Calculations on Ba2Bi3CaIn in Cmce (temperature: 300) with Boltzmann equation in PET-MAD, on a structure that the potential relaxed and DFT didn't yield a coherence fraction κC/κL at room temperature (MLIP, BTE) of 21 %, a τ_4ph⁻¹/τ_tot⁻¹ for heat-carrying phonons at room temperature (machine-learned potential, Boltzmann equation) of 10 % and a phonon mean free path at which the normalized cumulative κL reaches 0.5 (BTE with an MLFF, T = 300 K) of 37.2 nm.
Calculations on Ba2Ge in Pnma (temperature: 300) with Boltzmann equation in PET-MAD, on a structure that the potential relaxed and DFT didn't yield a coherence fraction κC/κL at room temperature (MLIP, BTE) of 18 %, a τ_4ph⁻¹/τ_tot⁻¹ for heat-carrying phonons at room temperature (machine-learned potential, Boltzmann equation) of 15 % and a phonon mean free path at which the normalized cumulative κL reaches 0.5 (BTE with an MLFF, T = 300 K) of 14.0 nm.
Calculations on hexagonal CdSe (temperature: 300, grain: 50) with Boltzmann equation in PET-MAD, on a structure that the potential relaxed and DFT didn't yield a coherence fraction κC/κL at room temperature (MLIP, BTE) of 1 %, a τ_4ph⁻¹/τ_tot⁻¹ for heat-carrying phonons at room temperature (machine-learned potential, Boltzmann equation) of 42 %, a phonon mean free path at which the normalized cumulative κL reaches 0.5 (BTE with an MLFF, T = 300 K) of 140.5 nm and a direction-averaged κL for 50 nm grains at room temperature from the phonon BTE with an MLIP of 2.38 W/(m·K).
Calculations on CdWN2 in P63/mmc (temperature: 300) with Boltzmann equation in PET-MAD, on a structure that the potential relaxed and DFT didn't yield a coherence fraction κC/κL at room temperature (MLIP, BTE) of 1 %, a τ_4ph⁻¹/τ_tot⁻¹ for heat-carrying phonons at room temperature (machine-learned potential, Boltzmann equation) of 8 % and a phonon mean free path at which the normalized cumulative κL reaches 0.5 (BTE with an MLFF, T = 300 K) of 36.9 nm.
Calculations on Rb2Se2Te in Cmc21 (temperature: 300) with Boltzmann equation in PET-MAD, on a structure that the potential relaxed and DFT didn't yield a coherence fraction κC/κL at room temperature (MLIP, BTE) of 18 %, a τ_4ph⁻¹/τ_tot⁻¹ for heat-carrying phonons at room temperature (machine-learned potential, Boltzmann equation) of 14 % and a phonon mean free path at which the normalized cumulative κL reaches 0.5 (BTE with an MLFF, T = 300 K) of 7.2 nm.
With Boltzmann equation in PET-MAD, on a structure that the potential relaxed and DFT didn't, we obtain for KAgO in I4/mmm (temperature: 300) a coherence fraction κC/κL at room temperature (MLIP, BTE) of 6 %, a τ_4ph⁻¹/τ_tot⁻¹ for heat-carrying phonons at room temperature (machine-learned potential, Boltzmann equation) of 9 % and a phonon mean free path at which the normalized cumulative κL reaches 0.5 (BTE with an MLFF, T = 300 K) of 22.4 nm.
Calculations on O2Sn in C2/m (temperature: 300) with Boltzmann equation in PET-MAD, on a structure that the potential relaxed and DFT didn't yield a coherence fraction κC/κL at room temperature (MLIP, BTE) of 1 %, a τ_4ph⁻¹/τ_tot⁻¹ for heat-carrying phonons at room temperature (machine-learned potential, Boltzmann equation) of 4 % and a phonon mean free path at which the normalized cumulative κL reaches 0.5 (BTE with an MLFF, T = 300 K) of 91.0 nm.
Calculations on MgScBO4 in P21/m (temperature: 300) with Boltzmann equation in PET-MAD, on a structure that the potential relaxed and DFT didn't yield a coherence fraction κC/κL at room temperature (MLIP, BTE) of 4 %, a τ_4ph⁻¹/τ_tot⁻¹ for heat-carrying phonons at room temperature (machine-learned potential, Boltzmann equation) of 5 % and a phonon mean free path at which the normalized cumulative κL reaches 0.5 (BTE with an MLFF, T = 300 K) of 19.2 nm.
Calculations on ScAlO3 in R3m (temperature: 300) with Boltzmann equation in PET-MAD, on a structure that the potential relaxed and DFT didn't yield a coherence fraction κC/κL at room temperature (MLIP, BTE) of 2 %, a τ_4ph⁻¹/τ_tot⁻¹ for heat-carrying phonons at room temperature (machine-learned potential, Boltzmann equation) of 5 % and a phonon mean free path at which the normalized cumulative κL reaches 0.5 (BTE with an MLFF, T = 300 K) of 59.3 nm.
Calculations on CaZr2I4Cl2 in P-3m1 (temperature: 300) with Boltzmann equation in PET-MAD, on a structure that the potential relaxed and DFT didn't yield a coherence fraction κC/κL at room temperature (MLIP, BTE) of 1 %, a τ_4ph⁻¹/τ_tot⁻¹ for heat-carrying phonons at room temperature (machine-learned potential, Boltzmann equation) of 7 % and a phonon mean free path at which the normalized cumulative κL reaches 0.5 (BTE with an MLFF, T = 300 K) of 53.1 nm.
Calculations on NaCo2AuO4 in P-6m2 (temperature: 300) with Boltzmann equation in PET-OMat, on a structure that the potential relaxed and DFT didn't yield a coherence fraction κC/κL at room temperature (MLIP, BTE) of 0.0 %, a τ_4ph⁻¹/τ_tot⁻¹ for heat-carrying phonons at room temperature (machine-learned potential, Boltzmann equation) of 8 % and a phonon mean free path at which the normalized cumulative κL reaches 0.5 (BTE with an MLFF, T = 300 K) of 31.6 nm.
With Boltzmann equation in PET-MAD, on a structure that the potential relaxed and DFT didn't, we obtain for O4PY in I41/amd (temperature: 300) a coherence fraction κC/κL at room temperature (MLIP, BTE) of 2 %, a τ_4ph⁻¹/τ_tot⁻¹ for heat-carrying phonons at room temperature (machine-learned potential, Boltzmann equation) of 6 % and a phonon mean free path at which the normalized cumulative κL reaches 0.5 (BTE with an MLFF, T = 300 K) of 41.1 nm.